GaLa2N3(001) surface [C2/c], 5.9-Å-thick slab; r2SCAN+D3(BJ)-ATM+SOC; E_vac − E_VBM: 3.85 eV
AlInSrTe4, (100)-cut slab, ~12 Å thick, indexed on the ordered crystal's axes; HSE06 hybrid DFT; E_vac − E_VBM: 5.96 eV
CoSb2O3Br2 [P-1], 2D form, layer count 1; rVV10 (remark: not the ground state); E_vac − E_VBM: 5.47 eV
PbBa4At4, (001)-cut slab, ~11 Å thick, indexed on the ordered crystal's axes; GGA-PBEsol; E_vac − E_VBM: 3.23 eV
InAl2AsSb2 [Imm2], (010) surface, 6.5 Å film; r2SCAN meta-GGA; E_vac − E_VBM: 5.31 eV
Al2InP2Sb(11-20) surface [P3m1], 4.1-Å-thick slab; DFT-LDA; E_vac − E_VBM: 5.70 eV
PbAt2 [P6_3mc], 2D form, 2 layers thick; rVV10; E_vac − E_VBM: 5.87 eV
SnK2Br4(100) surface [C2/m], 6.2-Å-thick slab; HSEsol; E_vac − E_VBM: 5.58 eV
Sn2Zn2GeO8(100) surface [C2/m], 5.2-Å-thick slab; GGA-PBEsol; E_vac − E_VBM: 7.13 eV
LiKO(001) surface [Cmce], 6.4-Å-thick slab; HSEsol; E_vac − E_VBM: 4.50 eV
Cd2MgS2Te(11-20) surface [P3m1], 6.4-Å-thick slab; HSE06 hybrid DFT; E_vac − E_VBM: 6.03 eV
CaBaLi2P2(11-20) surface [P-3m1], 8.8-Å-thick slab; SCAN+rVV10; E_vac − E_VBM: 3.37 eV
BiGaSr4(001) surface [C2/c], 12.3-Å-thick slab; HSE12; E_vac − E_VBM: 2.65 eV
Ru2SrO6(11-20) surface [P-31m], 5.2-Å-thick slab; GGA-PBEsol; E_vac − E_VBM: 5.10 eV
AgAsO3(10-11) surface [R-3], 12.4-Å-thick slab; GGA-PBEsol; E_vac − E_VBM: 6.41 eV
InSbSe [Pm], 2D form, 4 layers thick; r2SCAN+rVV10 (remark: doubtful); E_vac − E_VBM: 3.90 eV
SnAg2BaS2Se2(100) surface [C2], 8.2-Å-thick slab; GGA-PBEsol; E_vac − E_VBM: 5.14 eV
PtSnO4 [C2/m], 2D form, layer count 1; HSE06+D3; E_vac − E_VBM: 8.61 eV
NaKC2(010) surface [Pnma], 5.4-Å-thick slab; GGA-PBEsol; E_vac − E_VBM: 4.12 eV
Sn2CdI6 [C2/m], 2D form, layer count 1; r2SCAN+D3(BJ)-ATM; E_vac − E_VBM: 5.90 eV
CdTlSbCl6(11-20) surface [P312], 3.4-Å-thick slab; GGA-PBEsol; E_vac − E_VBM: 6.61 eV
AuCs5Br4(100) surface [I4/mmm], 10.2-Å-thick slab; GGA-PBEsol; E_vac − E_VBM: 4.54 eV
Cd2PbSe3(010) surface [C2/c], 6.2-Å-thick slab; DFT-LDA; E_vac − E_VBM: 4.55 eV
AgInSe2 [R3m], (11-20) surface, 8.6 Å film; GGA-PBEsol; E_vac − E_VBM: 5.45 eV